Calculated properties

crystal; space group; system; theory; result
2H-aluminium nitride; -; S-Si pair (S(N)–Si(Al)), charge +1, spin 1/2, about Cs symmetry, nucleus: Al with 4 N at 1.87 to 1.90 Å, 4.94 Å from the atom with the most spin, mean of 2 alike; PBEsol on HSE06 geometries; "aluminum-27 nuclear quadrupole coupling eQV_zz/h 1.86 MHz; net spin within the atom's Voronoi cell 0.008 electrons"
θ-aluminium oxide; C2/m, no. 12; Hf-vacancy pair (Hf(Al)–V(Al)), charge -1, spin 1/2, on the Al site with 4 O at a mean 1.77 Å and the Al site with 6 O at a mean 1.93 Å, about Cs symmetry, nucleus: Al with 4 O at 1.75 to 1.80 Å, 3.13 Å from the atom with the most spin, mean of 2 alike; DFT-HSE06; "aluminum-27 nuclear quadrupole coupling eQV_zz/h 5.66 MHz; quadrupolar asymmetry parameter ηQ 0.44; net spin within the atom's Voronoi cell -0.001 electrons"